Calculated properties

With HSE06, we obtain for a pair made of P on the Si site and Ge on the Si site in low quartz (silica) (charge 0, spin 1/2, about C1 symmetry, nucleus: O with 1 Si at 1.61 Å and 1 Ge at 1.83 Å, 1.83 Å from the atom with the most spin) (remark: this charge is never the stable one) a principal component of A(¹⁷O) with the smallest absolute value of -61.1 MHz, a ¹⁷O HFC principal value Aii (second largest in magnitude) of -61.9 MHz, a largest-magnitude principal value of the ¹⁷O hyperfine tensor of -154 MHz and a core contribution to the ¹⁷O Fermi contact term of 24.7 MHz.
Calculations on a pair made of a vacancy on the O sublattice and La on the Hf site in monoclinic hafnium oxide in No. 14 (charge 0, spin 1/2, on the O site with 3 Hf at a mean 2.08 Å, about C1 symmetry, nucleus: O with 4 Hf at 2.12 to 2.29 Å, 2.12 Å from the atom with the most spin) with HSE06 yield a principal component of A(¹⁷O) with the smallest absolute value of -16.8 MHz, a ¹⁷O HFC principal value Aii (second largest in magnitude) of -16.8 MHz, a largest-magnitude principal value of the ¹⁷O hyperfine tensor of -22.7 MHz and a core contribution to the ¹⁷O Fermi contact term of 1.24 MHz.
Calculations on an O interstitial in beta-gallium oxide in No. 12 (charge -1, spin 1/2, about Ci symmetry, nucleus: O with 2 Ga at 2.00 Å and 2 O at 2.13 Å, part of the defect and with the most spin) with HSE06 (remark: this charge is never the stable one) yield a principal component of A(¹⁷O) with the smallest absolute value of 71.8 MHz, a ¹⁷O HFC principal value Aii (second largest in magnitude) of 72.8 MHz, a largest-magnitude principal value of the ¹⁷O hyperfine tensor of -277 MHz and a core contribution to the ¹⁷O Fermi contact term of 102 MHz.
Calculations on a pair made of a H interstitial defect and Mg on the Al site in corundum (alumina) (charge +2, spin 1, about C1 symmetry, nucleus: O with 4 Al at 1.88 to 2.03 Å, 4.47 Å from the atom with the most spin) with HSE06 yield a principal component of A(¹⁷O) with the smallest absolute value of 1.63 MHz, a ¹⁷O HFC principal value Aii (second largest in magnitude) of 1.80 MHz, a largest-magnitude principal value of the ¹⁷O hyperfine tensor of -39.1 MHz and a core contribution to the ¹⁷O Fermi contact term of 11.3 MHz.
With HSE06, we obtain for N on O's site in monoclinic ZrO2 in P21/c (charge 0, spin 1/2, on the O site with 3 Zr at a mean 2.09 Å, about C1 symmetry, nucleus: O with 3 Zr at 2.05 to 2.16 Å, 2.83 Å from the atom with the most spin) (remark: this charge is never the stable one) a principal component of A(¹⁷O) with the smallest absolute value of -2.98 MHz, a ¹⁷O HFC principal value Aii (second largest in magnitude) of -3.27 MHz, a largest-magnitude principal value of the ¹⁷O hyperfine tensor of -18.1 MHz and a core contribution to the ¹⁷O Fermi contact term of 4.04 MHz.
With HSE06, we obtain for an oxygen–gallium divacancy in IGZO in No. 10 (Ga and Zn ordered in rows, charge 0, spin 1/2, on the O site with 2 Ga and 2 Zn at a mean 1.99 Å, about C1 symmetry, nucleus: O with 3 In at 2.10 to 2.11 Å, 3.1 Å from the atom with the most spin) a principal component of A(¹⁷O) with the smallest absolute value of -1.11 MHz, a ¹⁷O HFC principal value Aii (second largest in magnitude) of -1.32 MHz, a largest-magnitude principal value of the ¹⁷O hyperfine tensor of -15.0 MHz and a core contribution to the ¹⁷O Fermi contact term of 3.72 MHz.
Calculations on N on the O site in B4 zinc oxide (charge +1, spin 1, about C1 symmetry, nucleus: O with 4 Zn at 1.92 to 2.00 Å, 3.18 Å from the atom with the most spin) with HSE06 (remark: this charge is never the stable one) yield a principal component of A(¹⁷O) with the smallest absolute value of 1.01 MHz, a ¹⁷O HFC principal value Aii (second largest in magnitude) of 1.05 MHz, a largest-magnitude principal value of the ¹⁷O hyperfine tensor of -12.3 MHz and a core contribution to the ¹⁷O Fermi contact term of 3.62 MHz.
Calculations on a H interstitial defect in quartz-type germanium dioxide (charge 0, spin 1/2, about C1 symmetry, nucleus: O with 2 Ge at 1.73 to 1.78 Å, 1.78 Å from the atom with the most spin) with HSE06 (remark: this charge is never the stable one) yield a principal component of A(¹⁷O) with the smallest absolute value of -50.4 MHz, a ¹⁷O HFC principal value Aii (second largest in magnitude) of -50.9 MHz, a largest-magnitude principal value of the ¹⁷O hyperfine tensor of -71.6 MHz and a core contribution to the ¹⁷O Fermi contact term of 4.18 MHz.
Calculations on Fe on Ti's site in rutile TiO2 in P42/mnm (charge +1, spin 3/2, about C2v symmetry, nucleus: O with 3 Ti at 1.88 to 2.20 Å, 4.34 Å from the atom with the most spin) with HSE06 (remark: this charge is never the stable one; the ground state is unsure) yield a principal component of A(¹⁷O) with the smallest absolute value of 0.05 MHz, a ¹⁷O HFC principal value Aii (second largest in magnitude) of -0.09 MHz, a largest-magnitude principal value of the ¹⁷O hyperfine tensor of 1.40 MHz and a core contribution to the ¹⁷O Fermi contact term of -0.39 MHz.
With HSE06, we obtain for a pair made of a H interstitial defect and N on the O site in zircon-type hafnium silicate (charge +1, spin 1/2, about C1 symmetry, nucleus: O with 1 Si at 1.61 Å and 2 Hf at 2.18 to 2.26 Å, 2.54 Å from the atom with the most spin) (remark: this charge is never the stable one) a principal component of A(¹⁷O) with the smallest absolute value of -0.09 MHz, a ¹⁷O HFC principal value Aii (second largest in magnitude) of -0.28 MHz, a largest-magnitude principal value of the ¹⁷O hyperfine tensor of -23.1 MHz and a core contribution to the ¹⁷O Fermi contact term of 6.05 MHz.
Calculations on a vacancy of O in ZrSiO4 in I41/amd (charge -1, spin 1/2, about Cs symmetry, nucleus: O with 1 Si at 1.61 Å and 2 Zr at 2.20 to 2.21 Å, 2.21 Å from the atom with the most spin, mean of 2 alike) with HSE06 yield a principal component of A(¹⁷O) with the smallest absolute value of 0.69 MHz, a ¹⁷O HFC principal value Aii (second largest in magnitude) of 6.84 MHz, a largest-magnitude principal value of the ¹⁷O hyperfine tensor of 7.20 MHz and a core contribution to the ¹⁷O Fermi contact term of 0.92 MHz.
With HSE06, we obtain for a vacancy of Y in cubic Y2O3 in Ia-3 (charge +1, spin 1, on the Y site with 6 O at a mean 2.28 Å, about C1 symmetry, nucleus: O with 3 Y at 2.28 to 2.40 Å, with the most spin) (remark: the state is in doubt) a principal component of A(¹⁷O) with the smallest absolute value of 42.5 MHz, a ¹⁷O HFC principal value Aii (second largest in magnitude) of 43.2 MHz, a largest-magnitude principal value of the ¹⁷O hyperfine tensor of -148 MHz and a core contribution to the ¹⁷O Fermi contact term of 53.6 MHz.
Calculations on a pair made of a vacancy on the C sublattice and O on the C site in 4H-silicon carbide (4H polytype, charge -1, spin 1/2, on the hexagonal site of C and the quasi-cubic site of C, about Cs symmetry, nucleus: O with 3 Si at 1.81 to 1.85 Å, part of the defect, 2.83 Å from the atom with the most spin) with HSE06 yield a principal component of A(¹⁷O) with the smallest absolute value of -71.3 MHz, a ¹⁷O HFC principal value Aii (second largest in magnitude) of -71.6 MHz, a largest-magnitude principal value of the ¹⁷O hyperfine tensor of -75.9 MHz and a core contribution to the ¹⁷O Fermi contact term of -0.39 MHz.
Calculations on a pair made of a vacancy on the In sublattice and Ti on the In site in bixbyite indium oxide (charge -1, spin 1/2, on the In site with 6 O at a mean 2.18 Å and the In site with 6 O at a mean 2.19 Å, about C1 symmetry, nucleus: O with 3 In at 2.11 to 2.12 Å, 3.04 Å from the atom with the most spin) with HSE06 (remark: this charge is never the stable one) yield a principal component of A(¹⁷O) with the smallest absolute value of -2.99 MHz, a ¹⁷O HFC principal value Aii (second largest in magnitude) of -3.01 MHz, a largest-magnitude principal value of the ¹⁷O hyperfine tensor of -21.5 MHz and a core contribution to the ¹⁷O Fermi contact term of 5.17 MHz.
Calculations on interstitial H in hexagonal La2O3 in P-3m1 (charge 0, spin 1/2, about D3d symmetry, nucleus: O with 4 La at 2.35 to 2.44 Å and 1 H at 2.47 Å, 2.47 Å from the atom with the most spin, mean of 6 alike) with HSE06 (remark: this charge is never the stable one) yield a principal component of A(¹⁷O) with the smallest absolute value of -2.18 MHz, a ¹⁷O HFC principal value Aii (second largest in magnitude) of -2.26 MHz, a largest-magnitude principal value of the ¹⁷O hyperfine tensor of -30.9 MHz and a core contribution to the ¹⁷O Fermi contact term of 8.16 MHz.